formula	symmetry	system	functional	remark	result
ordered In0.75Al0.25As	P-43m, No. 215	Mg on the In site (MgIn), atomically ordered alloy	DD-RSH-CAM + a hydrogenic model with r²SCAN's band mass	spin-orbit coupling matters here, and is left out; this method missed its lab check	(1-/0) thermodynamic transition level above the valence band edge 0.04 eV; (1-/0) thermodynamic transition level below the conduction band edge 1.11 eV
reduced-density amorphous InGaZnO4 (ρ = 5.53 g cm⁻³)	-	O atom (neighbours Ga at 1.80 Å (which has 4 O), Zn at 1.99 Å (4 O), In at 2.17 Å (5 O)), pristine, quenched model 4, 1 eV broadening, energies calibrated against the measured ZnO peak	r²SCAN with half a core hole	not checked against measurements; a learned potential made the glass	cross section at the 1st of 3 maxima in the O K-edge NEXAFS spectrum 0.81 Mb; O K-edge XAS peak cross-section (peak 2 of 3) 0.82 Mb; absolute height of the 3rd of 3 oxygen K-edge absorption peaks 0.95 Mb
cyclo[C(CH2CH3)CH2CH2CH2CH] surface species on ruthenium (0001)	-	-	rev-vdW-DF2	this method missed its lab check	E_ads (negative if bound) -1.59 eV; ΔE_f [CH4(g)/H2(g) reference] 4.29 eV
polar orthorhombic (Pca21) HfO2 with Si on 6.25% of the cation sites	-	(111) film at 0% biaxial strain, one quasi-random Hf30Si2O64 cell	DFT (r2SCAN)	not checked against measurements	mean strain-clamped static permittivity, electronic plus ionic 24.3; film k value (static, out-of-plane, fixed strain) 24.4; mean high-frequency relative permittivity 4.61; ε_11^S (static, a = long axis) 18.8; ε_22(0), electronic plus ionic, at fixed strain 26.7; static relative permittivity ε_r along the polar c-axis at constant strain 27.3
β-Ga2O3	-	O–H complex (O_i–H_i), charge -1, C1 but nearly Cs symmetry, local vibrational mode: the 2nd highest of 5, a bend or wag of H across its bond to O	RPBE at r²SCAN's lattice	-	vibrational frequency in the harmonic approximation 1066 cm⁻¹
aqueous equilibrium [Fe(C2H7O7P2)(H2O)4]²⁺ + H2O ⇌ [Fe(C2H7O7P2)(OH)(H2O)4]⁺ + H⁺	-	ligand, in any protonation state: 1-hydroxyethane-1,1-diphosphonate	PBE0-D3(BJ)/SMD//B3LYP-D4 with no outer waters and a literature proton hydration energy	the same calculation in ωB97M-V/SMD missed its lab check; the method's mean absolute error on like measurements is 4.1 log units	acid dissociation exponent at 25 °C -2.8
e + GeCl3(OAc) → OAc + GeCl3+ + 2e (dissociative ionization, gas phase)	-	-	ωB97M-V//ωB97X-D3(BJ)	not checked against measurements	thermochemical threshold at 0 K 12.28 eV
clean W(110)	-	HfCl4 adsorbed on a full inhibitor layer of HCOOH (bound by HCOOH → CHO2* + ½ H2; 7.4 per nm²), less one molecule per cell,, cell footprint 1.48 nm²	r²SCAN+rVV10	-	shortest hafnium–oxygen distance, from the molecule to an inhibitor 2.25 Å; shortest distance from the molecule's Cl to the surface's W 2.47 Å; Δz of the precursor's Hf from the undisturbed layer's top heavy atom, positive above it 1.2 Å; net QTAIM (Bader) charge of the adsorbed species -0.03 e
bulk GaF3	R-3c	etch reaction GaF3(s) + 2 Hhfac(g) → GaF(hfac)2(g) + 2 HF(g)	HSE06-D3(BJ)//r²SCAN+rVV10	only r2SCAN+rVV10 has a lab check's verdict	overall reaction energy, normalized per atom removed 1.54 eV
addition channel of the gas-phase VOCl3 + HCl reaction leading to V(OH)Cl4	-	-	PBE0-D3(BJ)//ωB97X-D3(BJ)	not checked against measurements	enthalpy of reaction at 298 K 80.0 kJ mol⁻¹
the aqueous cleavage of the Si-Si bond of SiH2(SiH3)-SiH3 (a cluster model of silicon) by HO2⁻ (keeping its O-O bond)	-	3 further explicit waters, etchant at 1 mol/L, associative path	ωB97M-V/C-PCM//B3LYP-D4	this method missed its lab check	ΔG_RC relative to isolated reactants (T = 25 °C) 22.3 kJ mol⁻¹; Gibbs free energy change at 25 °C from the separated reactants to transition state 1 (Si-O bond-forming step) 24.6 kJ mol⁻¹; free-energy difference at 25 °C (first intermediate, an adduct, minus separated reactants) 13.6 kJ mol⁻¹; ΔG(IM2) relative to isolated reactants (bond cleaved, new group on central atom, T = 25 °C) 44.3 kJ mol⁻¹; relative Gibbs energy of the post-reaction complex (25 °C, separated reactants as zero) -66.2 kJ mol⁻¹
reaction [NbO(OH)4(H2O)]⁻ + H4SiO4 ⇌ [NbO(H3SiO4)(OH)3(H2O)]⁻ + H2O in aqueous solution	-	ligand, in any protonation state: silicate	ωB97M-V/SMD//B3LYP-D4 with no outer waters	not checked against measurements, and ωB97M-V/SMD's mean absolute error on binding constants is 8.1 log units	decadic logarithm of K_eq at 25 °C 4.4; ΔG°_rxn(25 °C) -25.1 kJ mol⁻¹